Computed values

At the PBEsol level, the (100) surface of Hf1 Si1 W1 (space group Pnma) (10.3 Å film) shows a surface energy of 3.4 J/m2.

According to r2SCAN, SnS (space group Cmc21) (remark: doubtful: it includes the strain energy of another functional's geometry) has a formation energy of -0.5 eV/atom. Measurements on SnS (Pnma) find a formation enthalpy of -100 kJ/mol (298 K).

At the BEEF-vdW level, ordered BaAgCuSe0.5S1.5 (space group Cm) shows a hole mass (harmonic mean over directions) of 0.680 m_e.

According to OFR2, a neutral indium-site vacancy (next to 3 Ca, 6 In and 3 Pd) in Ca1 In4 Pd1 (space group P2_1/m) (24-atom cell, from the pure elements) (remark: doubtful: it includes the strain energy of another functional's geometry) has a formation energy of 1.6 eV.